According to HSE06 on r2SCAN geometries, a Ga atom (bonded to 4 O; 2.42 Å from the defect) at interstitial H (charge +1; as a hydroxyl; nearest metals Ga at 2.4 Å, Ga at 2.5 Å, Ga at 2.6 Å, In at 2.8 Å and Ga at 2.8 Å) in amorphous indium-gallium oxide (1:5 In:Ga) (remark: such values missed their lab check; a learned potential made the glass) has a ⁷¹Ga NMR quadrupolar coupling parameter C_Q of 18.3 MHz.

According to transition-state theory on r2SCAN+rVV10 with PBEsol's prefactor, Pt adatom at a close-packed V(110) step (remark: this method missed its lab check on barriers; the prefactor is assumed, and may be tenfold off) has a k_ex,down per path (T = 25 °C) of 1.8e+07 s⁻¹, a k_ex,down per path (T = 100 °C) of 1.7e+08 s⁻¹, a k_ex,down per path (T = 250 °C) of 2.2e+09 s⁻¹ and a k_ex,down per path (T = 400 °C) of 9.3e+09 s⁻¹.

According to harmonic transition-state theory on RPBE//rev-vdW-DF2, the reaction MoBr4* → MoBr3* + Br* on Mo(110) precovered with 10.7 CO per nm² (1.12 nm² cell) (remark: it may split as it lands; a ligand has nearly left the adsorbed molecule; may be too fast, as any rise to the separated fragments isn't counted; the reactant is unbound in this method, so this means little) has a 200 °C forward rate constant, log10(k/s⁻¹) of 8.5, a 300 °C forward rate constant, log10(k/s⁻¹) of 9.2 and a 400 °C forward rate constant, log10(k/s⁻¹) of 9.6.

According to r2SCAN ΔSCF on HSE06 geometries, a Si atom (bonded to 4 O at 1.59 to 1.64 Å; 2.2 Å from the defect's centre; 1.5 Å into the amorphous SiO2 from the interface) at an O vacancy (charge +2; 0.6 Å into the amorphous SiO2 from the interface) in a stack of layer of (100)-oriented o-Hf0.5Zr0.5O2 with an amorphous SiO2 underlayer (remark: atoms' shifts narrowly missed their lab check; one small model of the interface; the alloy is an ordered stand-in; includes a wider rearrangement of the stack; atoms move off their sites; the frozen core made Si's shifts 12% too large in test molecules) has a Si 2p binding energy shift with respect to the same atom without the defect of 0.45 eV.

According to r2SCAN+rVV10, a t-ZrO2 (110) slab in vacuum (P42/nmc, 6 cation layers) (indexing cell 3.6 Å × 3.6 Å × 5.2 Å, HCl uptake of 1 per 26 Å² per side) (remark: not checked against measurements; the bare film is only metastable; it may have no barrier to the lower form; only metastable) has a reaction energy per HCl taken up by the bare film (negative if exothermic) of -1.911 eV.

At the HSE06 on r2SCAN geometries level, an O atom (bonded to 4 Zn; 3.35 Å from the defect) at an O vacancy (charge 0; the missing O was bonded to 4 Zn; nearest metals Zn at 1.6 Å, Zn at 1.7 Å, Zn at 1.7 Å, Zn at 2.0 Å and Zn at 3.1 Å) in amorphous gallium-zinc oxide (1:5 Ga:Zn) (remark: such values missed their lab check; a learned potential made the glass) shows an electric quadrupole coupling constant C_Q of the O-17 nucleus of 2.67 MHz.

At the harmonic transition-state theory on r2SCAN+rVV10//rev-vdW-DF2 level, the reaction SiH3N(CH3)2* → SiH2N(CH3)2* + H* on Co/Si-terminated CoSi(100) precovered with 0.6 iPr-dad per nm² (1.56 nm² cell, iPr-dad: 1,4-diisopropyl-1,4-diazabutadiene) (remark: the same calculation in rev-vdW-DF2 missed its lab check on clean surfaces' barriers; the slab's lower magnetic state isn't used; may be too fast, as any rise to the separated fragments isn't counted) shows a log10(s_r) at 300 °C, with s_r the reactive sticking coefficient without blocking by the layer of 0.0.

According to r2SCAN+rVV10, O3 on GaAs(110) where each outermost Ga holds one OH and each outermost As holds one H (molecularly adsorbed at 0.74 per nm²) (remark: the surface is metastable, as it has a lower form; at best metastable, as a reacted form is lower in r2SCAN+rVV10; a bond of the surface opens) has a deformation energy of the substrate of 2.44 eV, a deformation energy of the adsorbate of 1.67 eV, an interaction energy between the distorted adsorbate and distorted surface of -6.03 eV, an E_c^nl contribution to E_ads of -0.19 eV, a ΔZPE of adsorption of 0.03 eV and a harmonic wavenumber of the highest-frequency adsorbate mode of 1000 cm^-1.

At the PBEsol on HSE06 geometries level, N_{i}–S_{Si} in diamond cubic elemental silicon in #227 (charge 0, spin 1/2, about Cs symmetry, nucleus: Si with 4 Si at 2.36 to 2.37 Å, 3.8 Å from the atom with the most spin, mean of 2 alike) (remark: the cell is far too small for this state; the isotropic part lacks core polarization) shows a Si-29 contact hyperfine constant of -18.9 MHz and a ²⁹Si anisotropic hyperfine parameter b (with A∥ = a + 2b) of -0.81 MHz.

According to ωB97M-V/C-PCM//B3LYP-D4, the aqueous cleavage of the Ge-O bond of Ge(GeH3)3-OGeH3 (a cluster model of germanium's native oxide) by acid hydrolysis with H3O⁺ (explicit solvation by 3 further H2O, 1 mol dm⁻³ etchant, by an associative mechanism) (remark: this method missed its lab check; rough, as its top isn't a saddle) has an overall free-energy barrier ΔG‡ (25 °C, largest climb from the reactants or any earlier minimum) of 50.2 kJ mol⁻¹ and a log10 of the per-bond transition state theory rate in s⁻¹ at 25 °C in 1 M etchant of 4.0.

At the BEEF-vdW on rev-vdW-DF2 geometries level, an ordered monolayer of the silanetriol C6H7F9O3Si (O-H* + R-Si(OH)3 → O-Si(OH)2R* + H2O, R = 1H,1H,2H,2H-perfluorohexyl) on 4H-polytype SiC(0001) with every topmost Si atom bearing one OH (remark: not checked against measurements; on the hexagonally stacked one of this polytype's two terraces; the silanes aren't cross-linked; a small difference, which magnifies errors) shows an incremental reaction energy per added molecule (2.44 → 3.05 nm⁻², negative if exothermic) of -0.7 eV and an incremental reaction energy per added molecule (3.05 → 3.49 nm⁻², negative if exothermic) of -0.1 eV.

At the HSE level, a Ge dangling bond (backed by three Ge) with added Cl near the interface of GeO2 on Ge(001) (0.8 Å into the Ge from interface 1) (remark: one site in one model; shallow levels aren't counted; a lower structure may be missing) shows a stable charge state throughout the Ge band gap of 0.00 e.